Calculated properties

Within HSE06 on r²SCAN geometries, an O atom (bonded to 4 In; 2.65 Å from the defect) at an O vacancy holding two H (charge +2; as one H on metal and a hydroxyl; the missing O was bonded to 3 In and 1 Ga; nearest metals In at 2.2 Å, In at 2.2 Å, In at 2.3 Å, Ga at 2.4 Å and In at 3.1 Å) in amorphous In-Ga-Zn oxide (In:Ga:Zn = 4:1:1) (remark: such values missed their lab check; a learned potential made the glass) is found to have a ¹⁷O NMR quadrupolar coupling parameter C_Q of 3.09 MHz.
An ordered monolayer of the thiol C6H5F9S (R-SH → RS* + H*, R = 1H,1H,2H,2H-perfluorohexyl, H* on a surface anion) on adsorbate-free α-Al₂O₃(0001) was studied in rev-vdW-DF2 (remark: not checked against measurements; a small difference, which magnifies errors), where its differential reaction energy per molecule from 2.04 to 2.56 molecules/nm² (negative = favorable) equals -1.8 eV and its differential reaction energy per molecule from 2.56 to 3.41 molecules/nm² (negative = favorable) equals -1.2 eV.
Within HSE06 on r²SCAN+rVV10 geometries, Y:Hf₀.₅Zr₀.₅O₂ in the antipolar Pbca phase, 18.8 cation% Y, with compensating V_O on 4.69% of O sites (fully relaxed, single Hf₁₃Zr₁₃Y₆O₆₁ SQS) (remark: not checked against measurements; the antipolar phase is strongly distorted; a more distorted form of the stress-free antipolar phase is lower) is found to have a calculated VBM–CBM gap (counting any defect levels) of 5.37 eV.
Within B2GP-PLYP-D3(BJ)//ωB97X-D3(BJ), the gas-phase dissociative ionization e⁻ + InH2(tBu) → InH(tBu) + H⁺ + 2 e⁻ (remark: not checked against measurements) is found to have a 0 K thermochemical threshold energy of 16.42 eV.
Interstitial Cu in Ti3SiC2 [P63/mmc] was studied in PBEsol on r²SCAN geometries (remark: not checked against measurements), where its solution energy of Cu relative to bulk Cu equals 0.73 eV.
the gas-phase dissociation BMe2F⁺ → BMe2 + F⁺ was studied in ωB97M-V//ωB97X-D3(BJ) (remark: not checked against measurements), where its energy change on dissociation at 0 K equals 14.41 eV.
V_O with added H near the a-Al₂O₃/a-InGaZn₄O₇ interface (distance from interface 1 into the amorphous Al₂O₃: 0.1 Å) was studied in HISS (remark: one site in one model; a nearby site is lower; a lower state of another sort isn't counted; a lower structure may be missing; the passivant doesn't stay bonded at the defect; includes a wider rearrangement of the stack; its depth differs with its charge; not checked against measurements), where its detachment energy of hydrogen as a free atom, with the charge state staying at +2 equals 0.62 eV.
The reaction Ru(tmm)(CO)3 → Ru(tmm)(CO)2* + CO (Ru(tmm)(CO)3 = tricarbonyl(trimethylenemethane)ruthenium) at a full inhibitor layer of butyltrihydroxysilane (bound by Si(nBu)(OH)3 + NH2* → SiC4H11O3* + NH3; 3.4 per nm²) on a-Si₃N₄ surface bearing 4.3 NH₂ groups and 4.3 NH groups per nm² (lateral cell area 1.16 nm², under 10 Pa of gas) was studied in transition-state theory on r²SCAN+rVV10 (remark: not checked against measurements; from a constrained structure, not a true saddle; its edge-sharing tetrahedra may be unusually reactive; one patch of a glass that a learned potential made; the final products' energy is unknown; the slab has a lower form; with estimated vibrations), where its lg(r_net / s⁻¹) per site, competing pathways excluded, T = 150 °C equals -47.2, its lg(r_net / s⁻¹) per site, competing pathways excluded, T = 250 °C equals -38.2 and its lg(r_net / s⁻¹) per site, competing pathways excluded, T = 350 °C equals -32.1.
Within rev-vdW-DF2, adsorbed SiCl₂I₂ on Si-terminated NiSi₂(111) (remark: this method missed its lab check) is found to have an E_ads (negative if bound) of -0.60 eV and a formation energy relative to HCl(g), SiH₄(g), HI(g) and H₂(g) of -3.46 eV.
Within r2SCAN meta-GGA, a Hg_Si center in α-quartz SiO₂ (lowest-energy structure taken separately for each charge) (remark: a doubtful state; depends on the cell's size; not checked against measurements) is found to have a relaxation volume in charge state 0 of 39.5 Å³, a strain derivative of the formation energy in charge state 0 under tensile biaxial strain in the (001) plane of -215 meV/%, a dE_f/dε for uniaxial stress ∥ [100] (ε > 0 in tension, q = 0, min. over orientations) of -164 meV/% and a strain derivative of the defect formation energy for uniaxial stress along [100] (tensile strain positive), charge state 0, maximum over defect orientations of -14 meV/%.
An O atom (bonded to 1 In, 1 Ga and 1 Zn; 2.87 Å from the defect) at an O vacancy holding one H (charge -1; as H on metal; the missing O was bonded to 3 In and 1 Ga; nearest metals In at 1.6 Å, In at 1.8 Å, In at 2.2 Å, Zn at 3.5 Å and Ga at 3.6 Å) in amorphous InGaZnO₄ was studied in LAK on r²SCAN geometries (remark: such values missed their lab check; a learned potential made the glass; metals trap two of the electrons, and in HSE06 such forms are almost never as stable as charge +1), where its ¹⁷O NMR quadrupolar coupling parameter C_Q equals 3.53 MHz.
A Naᵢ center in alpha-AlF₃ (each chemical potential set to the energy per atom of the pure element) was studied in rev-vdW-DF2 with HSE06 band edges (remark: a lower state may be missing; not checked against measurements), where its defect formation energy with EF halfway between the VBM and CBM equals -1.90 eV and its stable charge state q at midgap EF equals 1 e.
the reaction RuCp2* + O* → Ru(Cp)* + cyclo[CH(O)CHCHCHCH]* on Ru(0001) precovered with 5.0 O per nm² (periodic surface cell of 1.59 square nanometres) was studied in r²SCAN+rVV10//rev-vdW-DF2 (remark: the same calculation in rev-vdW-DF2 missed its lab check on clean surfaces' barriers; a lower path, on which other bonds change too, may exist; the barrier may be too low, as DFT didn't follow the whole path; only an estimate, as no saddle converged), where its activation energy Ea (reference: reactants adsorbed separately) equals 2.05 eV.
Off-center substitutional F at the Rh site in Rh-Al compound RhAl [Pm3̄m, #221] was studied in r2SCAN meta-GGA (remark: not checked against measurements), where its ΔEf relative to the most stable F site (Rh-rich limit set by E_f = 0 for a native defect) equals 0.35 eV, its ΔEf relative to the most stable F site (Al-rich limit set by E_f = 0 for a native defect) equals 0.00 eV and its ΔEf relative to the most stable F site (midpoint chemical potentials) equals 0.00 eV.
one Ne atom + pristine 1L-WS₂ (1H phase, no substrate) was studied in transition-state theory on rev-vdW-DF2 on r²SCAN+rVV10 geometries (remark: not checked against measurements; rough, by a factor of ten or more; no tunnelling), where its log10 of the through-sheet barrier-crossing rate (s⁻¹ per pore, from the gas phase at 1 bar, 25 °C) equals -144.3 and its log10 of the through-sheet barrier-crossing rate (s⁻¹ per pore, from the gas phase at 1 bar, 400 °C) equals -60.6.
Within HSE06 + Boltzmann transport with a constant mean free path, Cu2ZrIn [Fm-3m] (r2SCAN structure) (remark: not checked against measurements) is found to have a three-axis average of the transverse orbital MR at a field-mean free path product of 100 T nm of 0.20 %, a three-axis average of the transverse orbital MR at a field-mean free path product of 1000 T nm of 11 %, an orbital Δρ∥/ρ0 averaged over three axes at Bℓ = 100 T·nm of 0.27 % and an orbital Δρ∥/ρ0 averaged over three axes at Bℓ = 1000 T·nm of 14 %.
N loss from TiHN* to give TiH* and N* on N/Ti-terminated TiN(100) was studied in optB88-vdW//rev-vdW-DF2 (remark: this method puts whole depositions too far uphill), where its reaction energy E_rxn, non-interacting separate adsorbates equals 3.16 eV.
gaseous GeCl2(PH3) (name: dichloro(phosphine)germanium) was studied in B2GP-PLYP-D3(BJ)//ωB97X-D3(BJ) (remark: not checked against measurements), where its vertical ionization energy equals 9.19 eV, its adiabatic ionization energy equals 8.55 eV, its adiabatic electron affinity EA_ad (anion fragments into a weakly bound complex) equals 1.15 eV and its anion VDE (anion is a weakly bound complex of fragments) equals 1.75 eV.
Within transition-state theory on PBEsol with r²SCAN+rVV10's prefactor, a single W adatom at a close-packed step of Cu(100) (remark: the same calculation in r2SCAN+rVV10 missed its lab check on barriers; the adatom is metastable, as it's lower once it enters or rearranges the surface; functionals disagree on its spin; the prefactor is assumed, and may be tenfold off) is found to have a terrace site-to-site jump frequency per path at 25 °C of 190000 s⁻¹, a terrace site-to-site jump frequency per path at 100 °C of 5e+06 s⁻¹, a terrace site-to-site jump frequency per path at 250 °C of 2.1e+08 s⁻¹ and a terrace site-to-site jump frequency per path at 400 °C of 1.7e+09 s⁻¹.
Within DD-PBE0 on HSE06 geometries, the As_Si–N_C pair in 4H-SiC (4H polytype, charge +1, spin 1/2, on the hexagonal site of C and the quasi-cubic site of Si, about Cs symmetry, nucleus: Si with 4 C at 1.88 Å, 3.03 Å from the atom with the most spin) is found to have a Voronoi spin population of the atom of 0.022 electrons.
Within ωB97M-V//ωB97X-D3(BJ), the gas-phase dissociation Si(allyl)Cl3⁺ → Si(allyl)Cl2⁺ + Cl (remark: not checked against measurements) is found to have an energy change on dissociation at 0 K of 2.54 eV.
Within rev-vdW-DF2, C in place of one Rh atom in the top plane of the Rh(111) surface (C relaxes off the site) (remark: metastable, as the impurity lies lower away from the site) is found to have a height of C relative to the top atomic plane of the clean surface of -0.90 angstrom, a displacement Δr of C from its nominal lattice site of 1.79 angstrom, a C–Rh NN distance of 1.95 angstrom, a Bader effective charge of C of -0.45 e and a maximum host-atom displacement Δr_max of 0.16 angstrom.
Within PBE0-D3(BJ) on r²SCAN+rVV10 geometries, the reaction Hf-O + NH3 → Hf-NH2 + H-O of one molecule with one Hf-O bond in a-HfO₂ (one typical site: 2.2 Å bond, attacked Hf with 6 O neighbors, leaving O with 4 Hf neighbors, angles to the bond 99°, 102° and 105°) (remark: barely checked against measurements; a learned potential made the glass; other bonds change too; probably about 0.2 eV too low, to judge by coupled cluster on molecules; the search is unsure in glasses with a metal; the attacked bond doesn't fully break) is found to have a ΔE‡ (relative to the separated gas molecule and glass) of 2.64 eV.
Within ωB97M-V//ωB97X-D3(BJ), the EI fragmentation Co(CO)(NO)(PF₃) + e⁻ → [NO]⁺ + Co(CO)(PF₃) + 2e⁻ (gas phase) (remark: not checked against measurements; the double hybrid and the other functionals disagree; spin-contaminated) is found to have a 0 K thermochemical threshold energy of 11.04 eV.
An O atom (bonded to 3 In and 1 Zn; 2.80 Å from the defect) at an O vacancy (charge +2; the missing O was bonded to 4 In; nearest metals In at 2.1 Å, In at 2.2 Å, In at 2.4 Å, In at 2.8 Å and In at 3.6 Å) in amorphous In-Zn oxide (In:Zn = 5:1) was studied in LAK on r²SCAN geometries (remark: such values missed their lab check; a learned potential made the glass), where its ¹⁷O NMR quadrupolar coupling parameter C_Q equals 4.55 MHz.
Within HSE06 on r²SCAN geometries, an O atom (bonded to 4 Zn; 3.54 Å from the defect) at an O vacancy holding one H (charge +1; as H on metal; the missing O was bonded to 2 In and 2 Zn; nearest metals Zn at 1.9 Å, In at 2.1 Å, In at 2.3 Å, Zn at 2.9 Å and Zn at 3.5 Å) in a-InZnO (In:Zn = 1:2) (remark: such values missed their lab check; a learned potential made the glass; the sign means little, as η is near 1) is found to have a ¹⁷O NMR quadrupolar coupling parameter C_Q of -0.89 MHz.
the gas-phase reaction TiCp2Me2 + SiH4 → TiCp2HMe + SiH3Me was studied in CCSD(T)//PBE0-D3(BJ) (remark: not checked against measurements), where its enthalpy of activation at 298 K (one step, relative to separated reactants) equals 109.8 kJ/mol.
Within optB88-vdW//rev-vdW-DF2, the reaction Mo(NH2)(CO)2* → Mo(NH)(CO)2* + H* on Mo/N-terminated β-Mo2N(001) (remark: the same calculation in rev-vdW-DF2 missed its lab check; the surface itself rearranges) is found to have a reaction barrier measured from the adsorbed reactant of 1.95 eV.
rutile TiO2 with 2 Ga for Ti and 1 O vacancy in 8 formula units (lowest arrangement found, (110) film clamped to the lattice of MoO2, space group P1, the ideal rutile cell's axes a ≤ b) was studied in r²SCAN+rVV10 (remark: not checked against measurements; for one orientation of the dopants; undoped rutile TiO2 comes out much too soft; includes local shifts around the defects), where its average polar displacement of Ti along a equals 0.010 angstrom, its average b-axis polar displacement of titanium atoms equals 0.056 angstrom and its average c-axis polar displacement of titanium atoms equals 0.056 angstrom.
The reaction Y* + F* + HCOOH(g) → Y(HCOO)* + HF(g) at a top Y atom (originally bonded to 8 F) on YF₃(010) surface (in-plane supercell area: 1.66 nm2) was studied in r²SCAN+rVV10 (remark: not checked against measurements), where its energy change on ligand uptake equals -0.11 eV.
free-standing monolayer 1H-MoS₂ with three empty S columns encircling one ring and one adsorbed In atom (at the global energy minimum) was studied in r²SCAN+rVV10, where its atom-to-midplane distance of the sheet equals 2.41 angstrom, its QB(In) equals 0.34 e, its Hirshfeld moment on In equals 0.52 Bohr magnetons, its net magnetic moment (spin) equals 1 Bohr magnetons and its minimum In–Mo distance equals 2.85 angstrom.
Within r2SCAN meta-GGA, tetragonal Hf₀.₅Zr₀.₅O₂:Ga,Ta (P42/nmc, 12.5% Ga and 12.5% Ta relative to all cations) (fully relaxed, single Hf₁₂Zr₁₂Ga₄Ta₄O₆₄ SQS) (remark: not checked against measurements; the tetragonal cell has distorted in this method) is found to have a short lattice constant of the pseudocubic cell of 5.030 angstrom, a length of the middle pseudocubic axis of 5.037 angstrom and a largest of the three pseudocubic cell lengths of 5.305 angstrom.